| compound | space group | system | method | computed smallest direct gap [eV] |
|---|---|---|---|---|
| CdZnS2 | R3m | (11-20) surface, 7.9 Å film | PBEsol | 1.980 |